Calculated properties

Task: estimate the GGA-PBEsol result for FeIr4Cd3 (space group P4/mmm).
Answer: v_t (polycrystal) 1.916 km/s and elastic Debye temperature θ_D 258.5 K

Task: estimate the PET-MAD-S 1.6 (machine-learned potential) result for In4TeS3 (space group P21).
Answer: v_t (polycrystal) 1.817 km/s and elastic Debye temperature θ_D 199.5 K

Q: What does GFN1-xTB (tight binding) give for CuPt-ordered InP0.5As0.5?
A: The v_t (polycrystal) is 1.949 km/s and the elastic Debye temperature θ_D is 217.0 K.

Task: estimate the GGA-PBEsol result for ordered MgSb0.5As1.5 (space group Cmc2_1).
Answer: v_t (polycrystal) 1.998 km/s and elastic Debye temperature θ_D 221.4 K

Task: estimate the GGA-PBEsol result for ordered Mg0.6Hg0.4Se0.4Te0.6 (space group Imm2).
Answer: v_t (polycrystal) 1.529 km/s and elastic Debye temperature θ_D 162.6 K

Task: estimate the GGA-PBEsol result for Rh2BiAsS2 (space group P2_1).
Answer: v_t (polycrystal) 2.975 km/s and elastic Debye temperature θ_D 379.1 K

Task: estimate the GGA-PBEsol result for Sr2MgO2I2 (space group C2/m).
Answer: v_t (polycrystal) 1.941 km/s and elastic Debye temperature θ_D 222.7 K

Q: What does GGA-PBEsol give for VIrRhCo (space group Pmmm)?
A: The v_t (polycrystal) is 3.734 km/s and the elastic Debye temperature θ_D is 531.5 K.

Q: What does r²SCAN give for LaLuSi2 (space group Amm2)?
A: The v_t (polycrystal) is 2.740 km/s and the elastic Debye temperature θ_D is 318.0 K.

Task: estimate the GGA-PBEsol result for V2Al (space group Cmcm).
Answer: v_t (polycrystal) 3.520 km/s and elastic Debye temperature θ_D 492.1 K

Q: What does HSE06 give for NaBiTi2O6 (space group C2/m)?
A: The v_t (polycrystal) is 2.986 km/s and the elastic Debye temperature θ_D is 398.5 K.

Task: estimate the GFN1-xTB (tight binding) result for SnSi4C5 (space group R3m).
Answer: v_t (polycrystal) 5.414 km/s and elastic Debye temperature θ_D 789.0 K

Task: estimate the HISS result for TiAg2Al (space group P4/mmm).
Answer: v_t (polycrystal) 2.163 km/s and elastic Debye temperature θ_D 282.0 K

Task: estimate the GGA-PBEsol result for CoPtCu6 (space group P-6m2).
Answer: v_t (polycrystal) 2.237 km/s and elastic Debye temperature θ_D 329.4 K

Q: What does r²SCAN give for PbCdF4 (space group P4/mmm) (remark: doubtful: two programs disagree under PBEsol)?
A: The v_t (polycrystal) is 1.943 km/s and the elastic Debye temperature θ_D is 264.0 K.

Task: estimate the GGA-PBEsol result for CoMn3 (space group P4/nmm) (remark: doubtful).
Answer: v_t (polycrystal) 4.034 km/s and elastic Debye temperature θ_D 613.1 K

Task: estimate the MACE-MPA-0 (machine-learned potential) result for ordered Cs0.5K0.5NaTe (space group I-4m2).
Answer: v_t (polycrystal) 1.472 km/s and elastic Debye temperature θ_D 145.3 K

Task: estimate the r²SCAN result for Sc2BiSbO8 (space group Cmmm).
Answer: v_t (polycrystal) 3.806 km/s and elastic Debye temperature θ_D 545.6 K

Q: What does GFN1-xTB (tight binding) give for SnSi5C6 (space group P-4m2)?
A: The v_t (polycrystal) is 5.570 km/s and the elastic Debye temperature θ_D is 812.7 K.

Q: What does GGA-PBEsol give for GaBN2 (space group R3m)?
A: The v_t (polycrystal) is 5.052 km/s and the elastic Debye temperature θ_D is 818.1 K.

Task: estimate the r²SCAN result for ZrPdSi (space group P-62m).
Answer: v_t (polycrystal) 3.247 km/s and elastic Debye temperature θ_D 424.0 K

Task: estimate the MACE-MPA-0 (machine-learned potential) result for Y3Cu3AlIn2 (space group Ama2).
Answer: v_t (polycrystal) 2.492 km/s and elastic Debye temperature θ_D 301.2 K

Q: What does GGA-PBEsol give for Gd3HfO (space group P-4m2)?
A: The v_t (polycrystal) is 2.075 km/s and the elastic Debye temperature θ_D is 245.9 K.

Task: estimate the r²SCAN result for FeGa2Al6 (space group P-62m).
Answer: v_t (polycrystal) 3.219 km/s and elastic Debye temperature θ_D 429.5 K